DFT results

formula & system & theory & remark & result \\
\hline
amorphous InGaZnO4 with 6.9 OH per nm² & surface Ga atom (bonded to 4 O, and to N of the adsorbate; 0.7 Å below the adsorbate-free surface's top heavy atom) beside reacted ZrCp(NMe2)3 (turned into C11H24N3Zr (with H from the slab, on Ga and O)), coverage 0.86 per nm² & PBEsol ΔSCF on r2SCAN+rVV10 geometries & its lab check passed, but had no case like this; one small patch, and a learned potential made the glass; the surface is metastable, as it has a lower form; other products may be lower & Ga 2p3/2 relative binding energy (substrate line set to zero) 0.42 eV \\
GaN(10-10), with one F on each top Ga and one H on each top N & surface Ga atom (bonded to F and 3 N; 1.6 Å below the surface's top heavy atom; one of 6 alike) & PBEsol ΔSCF on r2SCAN+rVV10 geometries & its lab check passed, but had no case like this & Ga 2p3/2 relative binding energy (substrate line set to zero) 0.23 eV \\
bare β-Ga2O3 (010) surface & surface Ga atom (bonded to 4 O; 0.4 Å below the surface's top heavy atom; one of 4 alike) & HSE06 ΔSCF on r2SCAN+rVV10 geometries & its lab check passed, but had no case like this; the surface is metastable, as it has a lower form & Ga 2p3/2 relative binding energy (substrate line set to zero) 0.18 eV \\
bare GaAs(110) & surface Ga atom (bonded to 3 As, and to C of the adsorbate; 0.1 Å below the adsorbate-free surface's top heavy atom) beside reacted GaMe3 (split into C2H6Ga (on As) and CH3 (on Ga)), coverage 0.74 per nm² & r2SCAN ΔSCF on r2SCAN+rVV10 geometries & its lab check passed, but had no case like this; other products may be lower & Ga 2p3/2 relative binding energy (substrate line set to zero) -0.40 eV; initial-state contribution to the Ga 2p3/2 core-level shift relative to the substrate peak -0.68 eV; screening component of the substrate-referenced gallium 2p3/2 binding-energy shift 0.28 eV \\
amorphous SiO2 with a surface OH density of 4.1 nm⁻² & Ga atom (in a molecule with no bond to the surface; bonded to 3 C) of intact adsorbed GaEt3, adsorbate coverage of 0.69 per nm² & PBEsol ΔSCF on r2SCAN+rVV10 geometries & not checked against measurements; one small patch, and a learned potential made the glass; the surface is metastable, as it has a lower form & core-level Ga 2p3/2 binding-energy shift (relative to Ga bonded to 3 C in gaseous GaEt3) -1.48 eV \\
β-Si3N4 (0001) with surface densities of 6.0 nm⁻² for NH2 and 6.0 nm⁻² for NH & Ga atom (bonded to 3 C, and to N of the surface) of intact adsorbed GaMe3, adsorbate coverage of 0.67 per nm² & PBEsol ΔSCF on r2SCAN+rVV10 geometries & not checked against measurements & Ga 2p3/2 CLS (ref. Ga bound to 3 C in GaMe3 gas) -3.15 eV \\